DFT results

According to HSE06, F_i-Nb_Zr in monoclinic ZrO2 (space group P21/c, #14) (charge +1, spin 1/2, about C1 symmetry, nucleus: Zr with 7 O at 2.07 to 2.29 Å and 1 F at 2.25 Å, 2.22 Å from the atom with the most spin) (remark: a lower, rearranged state exists) has a quadrupole coupling eQVzz/h of ⁹¹Zr of 25.6 MHz, a field-gradient asymmetry η of 0.39, a net spin on the atom (in its Voronoi cell) of -0.003 electrons, a net s spin on the atom (in its PAW sphere) of -0.001 electrons and a net d spin on the atom (in its PAW sphere) of -0.003 electrons.

At the HSE06 level, W on Hf's site next to Y on Hf's site in HfZrO4 (space group Pc) (polar orthorhombic phase, Hf and Zr in alternate (001) planes, charge 0, spin 1/2, about C1 symmetry, nucleus: Zr with 7 O at 2.03 to 2.27 Å, 3.49 Å from the atom with the most spin) (remark: not checked against measurements) shows a quadrupole coupling eQVzz/h of ⁹¹Zr of 23.2 MHz and a field-gradient asymmetry η of 0.68.